DFT results

[r2SCAN+rVV10] francium niobium selenide FrNbSe3 (P6_3mc, no. 186): formation energy = -1.13 eV per atom
[DFT (r2SCAN)] intermetallic La4Mg3In (R-3m, no. 166): width of hyperbolic range = 0.00 eV, mean interband ε2 from 800 to 2500 nm = 32
[DFT (r2SCAN)] intermetallic Ca3Pd3Au (Cmcm, no. 63): resistivity times mean free path along worst axis = 25.4 ×10⁻¹⁶ Ω m²
[DFT (r2SCAN)] barium platinum tin germanide BaPtSn2Ge (I4mm, no. 107): colour CIELAB (L*) = 79, colour CIELAB (a*) = -2, colour CIELAB (b*) = -1, colour CIELAB (C*) = 2
[DFT (r2SCAN)] Ta3NbRu2 (Cmmm): quadrupole coupling size (Ru) = 66.7 MHz, highest NQR line (Ru) = 20.0 MHz
[r2SCAN+rVV10] Cu(O2)F2 (C2/m): shear modulus = 11.1 GPa, Young's modulus = 28.7 GPa, Poisson ratio = 0.29, density = 3.40 g/cm³, hydrostatic bulk modulus = 15.4 GPa, universal anisotropy index = 7.1
[DFT (r2SCAN)] intermetallic Ti6NbMo2 (P-3m1, no. 164): reflectance (450 nm) = 52 %, reflectance (550 nm) = 56 %, reflectance (633 nm) = 60 %, reflectance (650 nm) = 61 %
[DFT (r2SCAN)] zinc rhodium oxide ZnRh2O4 (Fd-3m, no. 227): mean Bader basin volume (Zn) = 11.3 Å³, mean Bader basin volume (Rh) = 11.5 Å³, mean Bader basin volume (O) = 10.7 Å³
[r2SCAN+rVV10] sodium lead zinc chloride NaPbZnCl5 (C2/c, no. 15): formation energy = -1.56 eV per atom
[DFT (r2SCAN)] Sr2Ga2SiO7 (P2_1, no. 4): electron effective mass = 0.43 electron masses
[r2SCAN+rVV10] C5H13N3O4S (P-1): hole mass (at 4° from a) = 2.9 m_e, hole mass (at 13° from the normal to the ac plane) = 24 m_e
[r2SCAN+rVV10] indium gallium neptunium bromide In2GaNpBr6 (R3, no. 146): effective density of valence states at 300 K = 6.5e+20 per cm³, distance to the next valence band of its spin = 0.08 eV, distance to the valence top of the other spin = 0.79 eV
[r2SCAN shifted to the HSE06 gap+SOC] PbReO4Cl (Pmn2_1, no. 31): refractive index at long wavelengths = 2.15, electronic permittivity = 4.60, refractive index at 589 nm = 2.22, birefringence at long wavelengths = 0.039, birefringence at 589 nm = 0.052, Abbe number = 21
[DFT (r2SCAN)] intermetallic Mg3TiPt12 (P4/mmm, no. 123): wavelength (dip in reflectance) = 390 nm, reflectance (dip in reflectance) = 58 %
[hybrid DFT (HSE06)] rubidium thallium cobalt fluoride Rb2TlCo2F7 (Imm2, no. 44): calculated band gap = 5.11 eV
[DFT (r2SCAN)] Nb3MoMn2 (P4/mmm): colour CIELAB (L*) = 81, colour CIELAB (a*) = 0.00, colour CIELAB (b*) = 2, colour CIELAB (C*) = 2